First-principles data

compound  space group  system  functional  remark  result
chalcopyrite CuAlTe2  -  silver incorporated on the copper sublattice (Ag_Cu), 1 in 8  OFR2  doubtful: it includes the strain energy of another functional's geometry  substitution energy 0.1 eV
Ti6O  Cmmm  -  WC  -  density of states within about 0.2 eV of the Fermi level 0.792 states/eV per atom
SrCa3Au2P2  Cm  -  DFT-r2SCAN  -  volume 28 Å³ per atom
Fe-Co-Pd compound FeCo3Pd3  Imm2  (100) slab, 6.6 Å film  DFT-r2SCAN  doubtful: it includes the strain energy of another functional's geometry  surface energy 1.9 J/m²
gadolinium copper germanide (GdCu2Ge2)  I4/mmm  (100) slab, 4.0 Å film  DFT-r2SCAN  -  spin polarisation near the Fermi level 5.07 %; largest spin moment on one atom 6.837 μB
Sc3TeSe  P21/m  (010) surface, 5.8 Å film  DFT-r2SCAN  -  mean distance to the nearest neighbour 2.785 Å; distance between the film's outermost nuclei 4.103 Å; shortest distance between two atoms 2.700 Å
Fe-Co-Ni compound FeCo4Ni7  P-1  (001) slab, 6.0 Å film  DFT-HSE06  doubtful: it includes the strain energy of another functional's geometry  surface energy 1.7 J/m²
Nb2AsP  C2  Si substituting for P (site 2 of 2), 1 in 9  MACE-MPA-0+D3(BJ) (machine-learned potential)  -  substitution energy 1.2 eV
titanium indium nitride (Ti3InN)  R-3m  -  PBEsol+DMFT  -  largest lasting moment of a d shell in the paramagnet 0.258 μB; largest instantaneous moment of a d shell 1.620 μB; mass enhancement of the quasiparticles 1.325
Co-Ga-Sn compound CoGaSn  Ima2  -  DFT-PBEsol  doubtful: the cell and its end members may not have kept one structure  energy of mixing from CoSn2 and CoGa2 in the I4/mcm structure 48.84 meV/atom
Cs2Cd2SPo2  C2/m  -  DFT-r2SCAN  -  volume 40 Å³ per atom
BeZn2Se2Te  P3m1  neutral Te vacancy, 24-atom cell, from the pure elements  DFT-r2SCAN  -  defect formation energy 3.9 eV
Mg-Pt-Pd compound Mg2PtPd3  Cmmm  (100) slab, 6.0 Å film  PET-OMat-S (machine-learned potential)  -  surface energy 1.4 J/m²
ordered Sn0.5Si2Ge1.5C  Imm2  -  DFT (LDA)  doubtful: it includes the strain energy of another functional's geometry  energy of formation 0.3 eV per atom
In-Sn compound In3Sn5  Pmmm  neutral tin vacancy defect (Vac_Sn) (site 2 of 4), 32-atom cell  DFT-r2SCAN  -  mean outward shift of the defect site's first shell of neighbours -0.142 Å; largest shift of a host atom 0.373 Å
neodymium cobalt phosphide (NdCo2P2)  I4/mmm  (101) slab, 7.1 Å film  BEEF-vdW  -  density of states within about 0.2 eV of the Fermi level 3.345 states/eV per atom; spin polarisation near the Fermi level 87.22 %; largest spin moment on one atom 3.224 μB
Nb3Ni  Pm-3n  Pt substituting for Ni, 1 in 8  DFT-PBEsol  -  substitution energy -1.4 eV
Nb5GaSb2  C2/c  neutral Sb-on-Ga antisite, 32-atom cell, from the pure elements  DFT-HSE06  doubtful: it includes the strain energy of another functional's geometry  defect formation energy 0.9 eV
Zr6GeBi2  P-62m  (10-10) surface, 19.8 Å film  r2SCAN+SOC  doubtful: it includes the strain energy of another functional's geometry  surface energy 1.3 J/m²
δ-Pd2Al3  P-3m1  Si substituting for Pd, 1 in 18  DFT-PBEsol  -  substitution energy 2.4 eV
Mo-Co-Al compound MoCo2Al  P4/mmm  neutral molybdenum vacancy defect (Vac_Mo), 32-atom cell  DFT-r2SCAN  -  density of states within about 0.4 eV of the Fermi level 0.632 states/eV per atom
Co-Ni-Cu compound Co2NiCu  R3m  (11-20) slab, 7.4 Å film  DFT-PBEsol  -  computed band gap 0.0 eV
tungsten titanium molybdenum telluride (W2TiMoTe8)  Pmm2  neutral tellurium vacancy defect (Vac_Te) (next to 2 Mo and 1 W), 24-atom cell, from the pure elements  DFT-HSE06  doubtful: it includes the strain energy of another functional's geometry  defect formation energy 3.3 eV
CaBiS2Br  C2/m  (100) surface, 13.2 Å film  DFT-r2SCAN  -  electron affinity 4.2 eV
potassium gold selenide (KAuSe)  Cmcm  (100) slab, 9.7 Å film  DFT-PBEsol  -  electron affinity 2.6 eV
Br1 Ca1 O1  -  atomically thin sheet  DFT-PBEsol  -  electron affinity 4.5 eV
niobium selenide (Nb5Se2)  I4/mmm  atomically thin sheet, 1 layer  r2SCAN+D3(BJ)  -  energy of formation -0.5 eV per atom
Ca-Zn-Al compound CaZn3Al  I4mm  (100) slab, 6.2 Å film  DFT-r2SCAN  -  density of states within about 0.2 eV of the Fermi level 0.578 states/eV per atom
B2 La1 N1 Rh2(100) slab  I4/mmm  9.7 Å film  DFT-r2SCAN  -  work function 3.8 eV
magnesium yttrium sulfide (MgY2S3)  -  slab cut parallel to the (100) plane, about 8 Å thick ({110} on the underlying cubic axes), with La for the outermost Y  DFT-PBEsol  -  work function 2.3 eV
titanium indium nitride (Ti6In2N)  -  slab cut parallel to the (111) plane, about 10 Å thick (on the ordered crystal's own axes), with Fe for the outermost In  DFT-PBEsol  -  net moment 0.2 μB per atom
As2 Ga1 In2 Sb1  P-3m1  silicon incorporated on the gallium sublattice (Si_Ga), 1 in 4  DFT-PBEsol  -  density of states within about 0.4 eV of the Fermi level 0.458 states/eV per atom